Simulation summary

At the DFT-HSE06 level, interstitial Cr in Al4Sb3As (P-43m) (an ordered alloy) (remark: a lower state may be missing; a further charge may be stable; this method missed its lab check) shows a minimum stable charge state of 0.00 e.
According to TASK, a vacant Ge site near the boundary between GeO2 and a Ge(001) substrate (0.9 Å into the Ge from interface 1, at a site bonded to 2 Ge + 2 O) (remark: one site in one model; the defect moves or rebonds away from this site; includes a wider rearrangement of the stack; the carrier is trapped on other atoms nearby; not converged with the cell's size; the same calculation in HSE06 missed its lab check) has an effective electron correlation energy, U_eff, of the defect in charge state -1 of -0.81 eV.
According to LAK on r2SCAN geometries, an O atom (bonded to 1 In, 1 Ga and 1 Zn; 2.70 Å from the defect) at an O vacancy holding one H (charge -1; as H on metal; the missing O was bonded to 4 In; nearest metals In at 1.7 Å, In at 1.8 Å, In at 2.2 Å, In at 2.4 Å and Zn at 3.2 Å) in amorphous In-Ga-Zn oxide (In:Ga:Zn = 5:1:3) (remark: such values missed their lab check; a learned potential made the glass; it may ionize in a larger cell; metals trap two of the electrons, and in HSE06 such forms are almost never as stable as charge +1) has an oxygen-17 quadrupolar coupling C_Q of 4.34 MHz.
According to DD-PBE0 on HSE06 geometries, a complex of a calcium-for-gallium substitution and a magnesium-for-gallium substitution in hexagonal GaN (charge 0, spin 1, about C1 symmetry, nucleus: Ga with 4 N at 1.93 to 1.94 Å, 1.93 Å from the atom with the most spin) (remark: the isotropic part lacks core polarization) has a Fermi contact term for ⁶⁹Ga of -48.4 MHz and an anisotropic part (A∥ − a_iso)/2 of the ⁶⁹Ga hyperfine interaction of 0.81 MHz.
According to PBEsol ΔSCF on r2SCAN+rVV10 geometries, a C atom (in C5H8InO3; bonded to O and 2 C; one of 2 alike) of the adsorbed product of the step O-In(acac)2* + H2O → O-In(OH)(acac)* + Hacac (earlier: In(acac)3 binds at O-H and loses acac as Hacac) on amorphous InGaZnO4 with 6.9 OH per nm² (coverage 0.86 per nm²) (remark: not checked against measurements; one small patch, and a learned potential made the glass; the surface is metastable, as it has a lower form; the product may have lower forms) has a core-level C 1s binding-energy shift (relative to C bonded to O and 2 C in gaseous In(acac)3) of -0.71 eV.
At the DFT-r2SCAN level, an O atom (bonded to 1 In and 2 Ga; 3.11 Å from the defect) at an O vacancy (charge 0; the missing O was bonded to 1 In and 2 Ga; nearest metals In at 1.7 Å, Ga at 1.8 Å, Ga at 2.8 Å, Ga at 3.1 Å and In at 3.3 Å) in amorphous In-Ga oxide (In:Ga = 1:2) (remark: such values missed their lab check; a learned potential made the glass; includes a lasting rearrangement of the glass) shows an oxygen-17 quadrupolar coupling C_Q of 4.98 MHz and a quadrupole asymmetry parameter η of 0.56.
According to ωB97M-V/SMD//B3LYP-D4, SiF3-NHCH3 + H2O (aq), TS3 of Si-N cleavage, SiCN cluster model (3 further explicit waters, in pure water, associative path; at this point: 2 H transfers) has a Si–N(leaving group) Wiberg bond index of 0.69, an IAO charge on the central Si atom of 1.96 e and an IAO partial charge of the leaving nitrogen atom of -0.84 e.
At the r2SCAN with semicore states level, a Zn atom (bonded to 4 O at 1.94 to 2.05 Å) (the lower in coupling of 2 such) in amorphous In-Ga-Zn oxide (In:Ga:Zn = 5:1:6) (defect-free, quenched sample 6) (remark: such values missed their lab check; a learned potential made the glass) shows a ⁶⁷Zn quadrupole coupling constant (C_Q) of 20.5 MHz.
According to r2SCAN+rVV10, a SnSSe monolayer (Se-Sn-S from the bottom) on PtSe2, the upper layer displaced by 7/12 of the long diagonal of the cell relative to AbC CaB stacking (bottom-up stacking notation with anions in capitals, lattice-matched by strain, the AbC AbC registry lies at 1/3) (remark: not checked against measurements) has a total energy relative to the AbC AbC-stacked bilayer of 3.67 meV per unit cell, an interlayer spacing d (between the facing atomic planes) of 3.147 Å and an electrostatic potential offset between vacuum plateaus (top minus bottom) of -237.9 mV.
At the DFT-PBEsol level, Sb diffusion along the (11-22)[1-100] symmetric tilt grain boundary in hcp Ru (remark: the same calculation in r2SCAN missed its lab check) shows a relative energy of substitutional Sb, referenced to the most stable Sb state there of 0.00 eV and a relative energy of the substitutional Sb–vacancy pair on Ru sites, referenced to the most stable Sb state there of 1.88 eV.
According to binary-encounter-Bethe (BEB) theory on G0W0 levels//ωB97X-D3(BJ), gaseous Ge(NHMe)(NEtMe) (name: (ethylmethylamido)(methylamido)germanium) (remark: not checked against measurements) has a Maxwellian EII rate coefficient at kT_e = 2 eV of 8.7e-16 m³/s, a Maxwellian EII rate coefficient at kT_e = 3 eV of 5.8e-15 m³/s, a Maxwellian EII rate coefficient at kT_e = 5 eV of 3.3e-14 m³/s and a Maxwellian EII rate coefficient at kT_e = 10 eV of 1.6e-13 m³/s.
According to DD-PBE0 on HSE06 geometries, Nb on Hf's site next to Sr on Hf's site in monoclinic HfO2 (P21/c) (charge 0, spin 1/2, about C1 symmetry, nucleus: Hf with 7 O at 2.03 to 2.22 Å, 3.08 Å from the atom with the most spin) (remark: this charge is never the stable one; the isotropic part lacks core polarization) has an A_iso(¹⁷⁷Hf) of -6.89 MHz and a dipolar ¹⁷⁷Hf hyperfine coupling constant T (A∥ = a_iso + 2T) of -0.32 MHz.
According to PBEsol at r2SCAN's lattice, a complex of a boron-for-carbon substitution and a fluorine interstitial in 4H-SiC (4H host, defect with charge +4 and Cs point-group symmetry) has an average B–C bond length (3 bonds of the defect B, 96-site supercell, single k-point) of 1.748 Å and a d_min(F–Si) at the defect (96-atom host supercell, 1 k-point) of 1.749 Å.
According to harmonic transition-state theory on RPBE//rev-vdW-DF2, the reaction ZrCp2* → Zr(cyclo[CCHCHCHCH])(Cp)* + H* on Al-terminated D023-ZrAl3(110) has a decadic logarithm of the forward rate coefficient in s⁻¹ at 200 °C of 3.5, a decadic logarithm of the forward rate coefficient in s⁻¹ at 300 °C of 5.0 and a decadic logarithm of the forward rate coefficient in s⁻¹ at 400 °C of 6.1.
At the r2SCAN+rVV10 level, the band of the C-H stretch of CH2 bonded to C and two Rh (the lower in wavenumber of 2 such; one mode per cell) at the reacting site before the step Et* + H* → C2H6 (earlier: C2H6 dissociates at a bond to H) on clean Rh(111) (supercell cross-section 1.0 nm²) (remark: such values missed their lab check in r2SCAN+rVV10) shows a harmonic wavenumber of 2288 cm^-1, an anharmonic wavenumber estimated from a Morse potential of 2151 cm^-1 and a harmonic wavenumber after deuteration (H → D) of 1675 cm^-1.
At the r2SCAN molecular dynamics level, one impact of a neutral 25 eV Ar atom on α-quartz SiO2(0001) with 9.7 geminal silanols per nm² plus 2.8 HCl per nm² (polar angle 0°, aim 0.1 Å from highest Si, trajectory clearing an H at 1.2 Å above the top by 1.83 Å and an H at 0.7 Å above the top by 1.46 Å, T_slab = 0 K) (remark: the total energy wasn't well conserved; one trajectory, not a mean) shows a kinetic energy of all atoms neither sputtered nor reflected at the end of the run (415 fs) of 4.81 eV, a change in potential energy ΔU at the end of the trajectory, t = 415 fs of 9.43 eV and an energy transferred to the surrounding solid, modelled by damping, over the full 415 fs trajectory of 10.50 eV.